Computed values

r2SCAN+rVV10 run on amorphous Al2O3 (7.2 F nm⁻²), reaction Al* + F* + SiBr4(g) → AlBr* + SiFBr3(g) at a top Al atom (originally bonded to 2 O and 2 F), 1.11 nm² slab cell (remark: not checked against measurements; one patch of a glass that a learned potential made; the surface is metastable, as it has a lower form) finished: energy change on ligand uptake = -0.30 eV
HSE06-D3(BJ)//r2SCAN+rVV10 run on fluorinated wurtzite ZnO(10-10) with 11.9 F/nm², reaction Zn* + F* + Zn(C2H5)2(g) → Zn(C2H5)* + ZnF(C2H5)(g) at a top Zn atom (originally bonded to 4 F and 1 O), 1.34 nm² slab cell (remark: not checked against measurements; the surface is metastable, as it has a lower form) finished: energy change on ligand uptake = 0.29 eV
RPBE//r2SCAN+rVV10 run on F-covered monoclinic ZrO2(-111), 18.0 F atoms/nm², reaction ZrH* + F* + H2(g) → ZrH2* + HF(g) at a top Zr atom (originally bonded to already come out onto the surface, 6.4 Å from its site, and has 6 F), rebuilt surface structure, A_cell = 1.33 nm² (remark: not checked against measurements; includes a rearrangement of the surface; the surface has many rebuilt forms, and lower ones may exist; the surface is metastable, as it has a lower form) finished: energy change on ligand uptake = 1.38 eV
RPBE//r2SCAN+rVV10 run on amorphous HfO2 with 6.7 F per nm², reaction Hf(HCOO)3* + F* + HCOOH(g) → Hf(HCOO)4* + HF(g) at a top Hf atom (originally bonded to 5 F and 1 O), 1.19 nm² cell (remark: not checked against measurements; a state may be metastable; one patch of a glass that a learned potential made; the surface is metastable, as it has a lower form) finished: energy change on ligand uptake = 0.79 eV
r2SCAN+rVV10 run on α-AlF3(01-12) with a single AlF3 ad-unit, reaction Al* + F* + Sn(acac)2(g) → Al(acac)* + SnF(acac)(g) at the added Al atom (originally bonded to 5 F), 1.92 nm² slab cell (remark: not checked against measurements; a state may be metastable) finished: energy change on ligand uptake = -1.03 eV
rev-vdW-DF2//r2SCAN+rVV10 run on HfF4(100), reaction Hf* + F* + Htfac(g) → Hf(tfac)* + HF(g) (tfac = trifluoroacetylacetonate) at a top Hf atom (originally bonded to 6 F), 1.52 nm² cell (remark: not checked against measurements) finished: energy change on ligand uptake = -0.70 eV
rev-vdW-DF2//r2SCAN+rVV10 run on β-ZrF4(100) surface, reaction Zr(CF3COO)2* + F* + CF3COOH(g) → Zr(CF3COO)3* + HF(g) at a top Zr atom (originally bonded to 6 F), 1.54 nm² slab cell (remark: not checked against measurements) finished: energy change on ligand uptake = -0.08 eV
ωB97M-V//r2SCAN+rVV10 run on amorphous GaF3, reaction Ga(CH3)* + F* + Al(CH3)3(g) → Ga(CH3)2* + AlF(CH3)2(g) at a top Ga atom (originally bonded to 5 F), 1.39 nm² cell (remark: not checked against measurements; a state may be metastable; one site of one small amorphous model) finished: energy change on ligand uptake = -0.18 eV
rev-vdW-DF2//r2SCAN+rVV10 run on (010) surface of fluorinated β-Ga2O3, 11.6 F atoms/nm², reaction Ga(dmae)* + F* + Hdmae(g) → Ga(dmae)2* + HF(g) (dmae = 2-dimethylaminoethoxide) at a top Ga atom (originally bonded to 3 F and 2 O), 1.37 nm² slab cell (remark: not checked against measurements; a state may be metastable; the surface is metastable, as it has a lower form) finished: energy change on ligand uptake = -0.53 eV
ωB97M-V//r2SCAN+rVV10 run on β-PbF2(111) surface, reaction Pb* + F* + CH4(g) → Pb(CH3)* + HF(g) at a top Pb atom (originally bonded to 7 F), 1.35 nm² slab cell (remark: not checked against measurements) finished: energy change on ligand uptake = 2.29 eV
ωB97M-V//r2SCAN+rVV10 run on F-terminated bixbyite In2O3(111) (3.4 F nm⁻²), reaction In* + F* + SiCl4(g) → InCl* + SiFCl3(g) at a top In atom (originally bonded to 3 O and 3 F), 1.78 nm² slab cell (remark: not checked against measurements) finished: energy change on ligand uptake = -0.95 eV